{"formula": "gas-phase reaction Hf(CH3O)(MeCp)2(CH3) + cyclo[NHSiH2NHSiH2] → Hf(cyclo[NSiH2NHSiH2])(CH3O)(MeCp)(CH3) + MeCpH", "case": "second reactant: a molecular model of a silazane ring of two Si; surface modeled: silicon nitride; MeCpH: 1-methylcyclopentadiene", "xc": "ωB97X-D3(BJ)", "remark": "a structure keeps a stray imaginary mode", "bond distance d(H–N) (reactant 2, reacting bond) [Å]": 1.00, "H–N Mayer bond order in the second reactant (reacting bond)": 0.96}
{"formula": "reactant complex of the gas-phase reaction Si(CH3)3(N(CH3)2) + SiH3OH → Si(CH3)3(OSiH3) + HN(CH3)2", "case": "singlet; second reactant: a molecular model of a lone silanol, in its smallest model; surface modeled: silica", "xc": "ωB97X-D3(BJ)", "H-N internuclear distance for the bond formed in going from reactants to products [Å]": 1.78, "Mayer bond index of the H-N bond that the reaction creates": 0.09}
{"formula": "gas-phase reaction WCl5 + cyclo[NHSiH2NHSiH2] → W(cyclo[NSiH2NHSiH2])Cl4 + HCl", "case": "second reactant: a molecular model of a silazane ring of two Si; surface modeled: silicon nitride", "xc": "ωB97X-D3(BJ)", "remark": "a structure keeps a stray imaginary mode", "bond distance d(H–N) (reactant 2, reacting bond) [Å]": 1.00, "H–N Mayer bond order in the second reactant (reacting bond)": 0.96}
{"formula": "the transition state of the gas-phase reaction NH3 + cyclo[OSiH2OSiH2] → NH2SiH2OSiH2OH", "case": "singlet path; second reactant: a molecular model of a siloxane ring of two Si; surface modeled: silica", "xc": "ωB97X-D3(BJ)", "length of the H-N bond being cleaved [Å]": 1.07, "H-N Mayer bond order (breaking bond)": 0.83, "length of the Si-O bond being cleaved [Å]": 2.31, "Si-O Mayer bond order (breaking bond)": 0.34, "interatomic distance R(H-O) of the incipient bond [Å]": 1.62, "Mayer bond order (MBO) of the H–O bond being formed": 0.17}
{"formula": "gas-phase reaction C6H5NH2 + cyclo[OSiH2OSiH2OSiH2] → C6H5NHSiH2OSiH2OSiH2OH", "case": "second reactant: a molecular model of a siloxane ring of three Si; surface modeled: silica", "xc": "ωB97X-D3(BJ)", "distance between the H and N atoms of the reacting bond in the first reactant [Å]": 1.01, "Mayer bond order in reactant 1 of the H–N bond involved in the reaction": 0.98, "bond distance d(Si–O) (reactant 2, reacting bond) [Å]": 1.64, "Si–O Mayer bond order in the second reactant (reacting bond)": 1.11, "Hirshfeld charge of the reacting Si atom in the second reactant [e]": 0.51}
{"formula": "transition state of the gas-phase reaction Ru(cyclo[CHCHCHCHN])(EtCp) + Si(NH2)4 → Ru(NHSi(NH2)3)(EtCp) + cyclo[CHCHCHCHNH]", "case": "singlet path; second reactant: a molecular model of an amino group; surface modeled: silicon nitride", "xc": "ωB97X-D3(BJ)", "remark": "another of the model's groups binds in the highest saddle, which may lie too low", "interatomic distance R(H-N) of the incipient bond [Å]": 1.21, "Mayer bond order (MBO) of the H–N bond being formed": 0.55}
{"formula": "pre-reactive complex for HN(CH3)2 + cyclo-(OSiH2OSiH2OSiH2OSiH2) → CH3N(CH3)SiH2OSiH2OSiH2OSiH2OH (gas phase)", "case": "singlet; second reactant: a molecular model of a siloxane ring of four Si; surface modeled: silica", "xc": "ωB97X-D3(BJ)", "length of the H–N bond that is cleaved in the reaction [Å]": 1.02, "bond order (Mayer) of the H–N bond broken on going from reactants to products": 0.96, "length of the Si–O bond that is cleaved in the reaction [Å]": 1.66, "bond order (Mayer) of the Si–O bond broken on going from reactants to products": 1.00, "H-O internuclear distance for the bond formed in going from reactants to products [Å]": 2.59, "Mayer bond index of the H-O bond that the reaction creates": 0.00}
{"formula": "the product complex of the gas-phase reaction Zr(N(CH3)2)4 + cyclo[NHSiH2NHSiH2] → Zr(cyclo[NSiH2NHSiH2])(N(CH3)2)3 + HN(CH3)2", "case": "singlet; second reactant: a molecular model of a silazane ring of two Si; surface modeled: silicon nitride", "xc": "ωB97X-D3(BJ)", "H-N internuclear distance for the bond formed in going from reactants to products [Å]": 1.02, "Mayer bond index of the H-N bond that the reaction creates": 0.93}
{"formula": "addition channel of the gas-phase RuO4 + NH3 reaction leading to RuO3(NH2)(OH)", "xc": "ωB97X-D3(BJ)", "remark": "a species has a lower, rearranged form", "H···N distance for the cleaved bond in the product [Å]": 3.15, "Mayer bond index for the cleaved H-N bond in the product": 0.00, "d(Ru–N) of the new bond in the product [Å]": 1.91, "Mayer bond order (MBO) of the newly formed Ru–N bond in the product": 1.10, "d(H–O) of the new bond in the product [Å]": 0.97, "Mayer bond order (MBO) of the newly formed H–O bond in the product": 0.95}
{"formula": "the transition state of the gas-phase reaction NH3 + Si(OCH3)(OSiH3)3 → CH3OH + Si(NH2)(OSiH3)3", "case": "singlet path; second reactant: a molecular model of a methoxy group; surface modeled: silica", "xc": "ωB97X-D3(BJ)", "length of the H-N bond being cleaved [Å]": 1.02, "H-N Mayer bond order (breaking bond)": 0.91, "length of the Si-O bond being cleaved [Å]": 2.25, "Si-O Mayer bond order (breaking bond)": 0.21, "interatomic distance R(H-O) of the incipient bond [Å]": 2.00, "Mayer bond order (MBO) of the H–O bond being formed": 0.05}
{"formula": "product complex of the gas-phase reaction Si(CH3)3(NHSi(CH3)3) + SiF(OH)(OSiH3)2 → Si(CH3)3(OSiF(OSiH3)2) + Si(CH3)3(NH2)", "case": "singlet; second reactant: a molecular model of a silanol beside a fluoride; surface modeled: silica", "xc": "ωB97X-D3(BJ)", "H-N internuclear distance for the bond formed in going from reactants to products [Å]": 1.01, "Mayer bond index of the H-N bond that the reaction creates": 0.94}
{"formula": "reactant complex of the gas-phase reaction Si(CH3)3(NHSi(CH3)3) + B(OH)(OSiH3)2 → Si(CH3)3(OB(OSiH3)2) + Si(CH3)3(NH2)", "case": "singlet; second reactant: a molecular model of boron's hydroxyl; surface modeled: silica", "xc": "ωB97X-D3(BJ)", "H-N internuclear distance for the bond formed in going from reactants to products [Å]": 1.86, "Mayer bond index of the H-N bond that the reaction creates": 0.10}
{"formula": "Al", "sg": "Fm-3m, no. 225", "case": "H-N pair (interstitial H and interstitial N), supercell with 108 lattice sites", "xc": "r2SCAN", "H–N separation in the most stable configuration found [Å]": 2.30}
{"formula": "transition state of the gas-phase reaction CoCp(CO) + Si(NH2)4 → CoH(NHSi(NH2)3)Cp(CO)", "case": "triplet path; second reactant: a molecular model of an amino group; surface modeled: silicon nitride", "xc": "ωB97X-D3(BJ)", "length of the H-N bond being cleaved [Å]": 1.75, "H-N Mayer bond order (breaking bond)": 0.17, "interatomic distance R(Co-H) of the incipient bond [Å]": 1.46, "Mayer bond order (MBO) of the Co–H bond being formed": 0.68, "interatomic distance R(Co-N) of the incipient bond [Å]": 1.88, "Mayer bond order (MBO) of the Co–N bond being formed": 0.82}
{"formula": "the transition state of the gas-phase protolysis SiH3N(CH3)2 + N2H4 → SiH3NHNH2 + HN(CH3)2", "case": "singlet path", "xc": "ωB97X-D3(BJ)", "interatomic distance R(H-N) of the incipient bond [Å]": 1.25, "Mayer bond order (MBO) of the H–N bond being formed": 0.50}
{"formula": "the reactant complex of the gas-phase reaction MoO2Br2 + Si(NH2)(OSiH3)3 → MoO(NHSi(OSiH3)3)(OH)Br2", "case": "singlet; second reactant: a molecular model of an amino group on oxide; surface modeled: silicon oxynitride", "xc": "ωB97X-D3(BJ)", "length of the H–N bond that is cleaved in the reaction [Å]": 1.01, "bond order (Mayer) of the H–N bond broken on going from reactants to products": 0.91, "Mo-N internuclear distance for the bond formed in going from reactants to products [Å]": 2.36, "Mayer bond index of the Mo-N bond that the reaction creates": 0.41, "H-O internuclear distance for the bond formed in going from reactants to products [Å]": 3.40, "Mayer bond index of the H-O bond that the reaction creates": 0.00}
{"formula": "reactant complex of the gas-phase protolysis Rh(Me-amd)(CO)2 + HI → RhI(CO)2 + HMe-amd", "case": "singlet; HMe-amd: N,N'-dimethylacetamidine, Me-amd: N,N'-dimethylacetamidinate", "xc": "ωB97X-D3(BJ)", "H-N internuclear distance for the bond formed in going from reactants to products [Å]": 2.83, "Mayer bond index of the H-N bond that the reaction creates": 0.00}
{"formula": "the reactant complex of the gas-phase reaction C6H5NH2 + Si(OCH3)(OSiH3)3 → Si(OH)(OSiH3)3 + C6H5NHCH3", "case": "singlet; second reactant: a molecular model of a methoxy group; surface modeled: silica", "xc": "ωB97X-D3(BJ)", "length of the H–N bond that is cleaved in the reaction [Å]": 1.01, "bond order (Mayer) of the H–N bond broken on going from reactants to products": 0.97, "length of the C–O bond that is cleaved in the reaction [Å]": 1.42, "bond order (Mayer) of the C–O bond broken on going from reactants to products": 0.87, "H-O internuclear distance for the bond formed in going from reactants to products [Å]": 2.16, "Mayer bond index of the H-O bond that the reaction creates": 0.00}
{"formula": "reactant complex of the gas-phase reaction Mo(MeCp)(CO)(NO) + cyclo[NHSiH2NHSiH2] → MoH(cyclo[NSiH2NHSiH2])(MeCp)(CO)(NO)", "case": "singlet; second reactant: a molecular model of a silazane ring of two Si; surface modeled: silicon nitride", "xc": "ωB97X-D3(BJ)", "length of the H–N bond that is cleaved in the reaction [Å]": 1.00, "bond order (Mayer) of the H–N bond broken on going from reactants to products": 0.95, "Mo-H internuclear distance for the bond formed in going from reactants to products [Å]": 4.12, "Mayer bond index of the Mo-H bond that the reaction creates": 0.00, "Mo-N internuclear distance for the bond formed in going from reactants to products [Å]": 3.60, "Mayer bond index of the Mo-N bond that the reaction creates": 0.00}
{"formula": "the transition state of the gas-phase silylation Ta(N(CH3)2)5 + SiH4 → Ta(N(CH3)2)4(SiH3) + HN(CH3)2", "case": "singlet path", "xc": "ωB97X-D3(BJ)", "interatomic distance R(H-N) of the incipient bond [Å]": 1.40, "Mayer bond order (MBO) of the H–N bond being formed": 0.29}